Q: What does HSE06 give for a (100) slab of Zr₂ZnAl (space group I4/mmm) (8.6 Å thick film)?
A: The work function is 3.80 eV.

Q: What does GGA-PBEsol give for a (110) slab of NiAu₂ (space group I4/mmm) (4.0 Å thick film)?
A: The work function is 5.44 eV.

Task: estimate the SOGGA result for a (110) slab of Rh₂NiGe (space group Fm3̄m) (8.3 Å thick film).
Answer: work function 4.86 eV

Q: What does r²SCAN+SOC give for a (110) slab of Y₂ZnIn (space group P4/mmm) (12.7 Å thick film)?
A: The work function is 3.72 eV.

Task: estimate the r²SCAN result for a (110) slab of Ir₃Ni₇ (space group C2/m) (10.4 Å thick film).
Answer: work function 4.93 eV

Q: What does HSE06 give for a (112̄0) slab of IrRh₂CoAl₄ (space group R3̄m) (8.3 Å thick film)?
A: The work function is 4.89 eV.

Task: estimate the LDA result for the (110) surface of NiB (space group I41/amd) (6.2 Å film).
Answer: work function 5.66 eV

Task: estimate the GGA-PBEsol result for a (100) slab of KCuFCl₂ (space group I4/mcm) (3.5 Å thick film).
Answer: work function 6.13 eV

Task: estimate the HSE06 result for a (101̄0) slab of Mg₃Y₃Au₂Ga (space group P6̄2m) (19.7 Å thick film).
Answer: work function 3.30 eV

Q: What does BEEF-vdW give for a (110) slab of Ti₃TaNb (space group C2/m) (12.8 Å thick film)?
A: The work function is 3.79 eV.

Task: estimate the LDA result for a (100) slab of Ni₂Si (dinickel silicide) (space group P4/nmm) (5.1 Å thick film).
Answer: work function 4.97 eV
In the lab, Ni2Si (Pnma) shows a work function of 4.94 eV.

Task: estimate the vdW-DF-C09 result for a (101̄0) slab of Al₂C (space group P6₃/mmc) (13.5 Å thick film) (remark: doubtful).
Answer: work function 3.37 eV

Q: What does r²SCAN+rVV10 give for a (110) slab of Pd₂AuCu₃ (space group P4/mmm) (6.4 Å thick film)?
A: The work function is 5.11 eV.

Q: What does BEEF-vdW give for a (010) slab of Sn₂Te₅ (space group C2/m) (6.4 Å thick film)?
A: The work function is 4.52 eV.

Task: estimate the GGA-PBEsol result for a (001) slab of Cr₄Fe (space group C2/m) (9.5 Å thick film).
Answer: work function 4.12 eV

Task: estimate the HSE06 result for a (100) slab of Fe₂Co₅Ge (space group Pbam) (7.3 Å thick film) (remark: doubtful).
Answer: work function 4.05 eV

Q: What does HSE06 give for a (001) slab of PtPd₈ (space group I4/mmm) (7.8 Å thick film)?
A: The work function is 5.22 eV.

Task: estimate the TASK result for a (010) slab of Hf₂TiN (space group Immm) (10.2 Å thick film).
Answer: work function 2.82 eV

Q: What does LDA give for a (110) slab of MgZrPtAg (space group F4̄3m) (9.3 Å thick film)?
A: The work function is 3.92 eV.

Task: estimate the BEEF-vdW result for the (100) surface of AgCuSn (space group I4/mmm) (8.2 Å film).
Answer: work function 4.50 eV

Task: estimate the LDA result for the (110) surface of Sc2FeIn (space group P4/mmm) (9.0 Å film) (remark: doubtful).
Answer: work function 4.17 eV

Task: estimate the mBEEF result for a (110) slab of MnIr₂Al₃ (space group P4/mmm) (8.3 Å thick film).
Answer: work function 4.98 eV

Q: What does rVV10 give for a neutral Pt vacancy defect (v_Pt) (next to 4 Se and 2 Te) in a sheet of ordered PtSe₁.₅Te₀.₅ (calculated in a cell of 24 atoms) (remark: doubtful)?
A: The work function is 5.35 eV.

Task: estimate the r²SCAN result for a sheet of NbTi2SnS8 (space group C2) (1 layer).
Answer: work function 5.70 eV